Computed values

A complex of a lithium interstitial and substitutional cadmium on the gallium site (Li_i–Cd_Ga) in gallium nitride (charge +1, spin 1/2, about Cs symmetry, nucleus: Ga with 4 N at 1.94 to 1.95 Å, 3.49 Å from the atom with the most spin) was studied in HSE (remark: the isotropic part lacks core polarization), where its isotropic hf interaction constant a of ⁶⁹Ga equals -21.0 MHz and its axial hyperfine coupling constant b of ⁶⁹Ga (with A∥ = a + 2b) equals 0.44 MHz.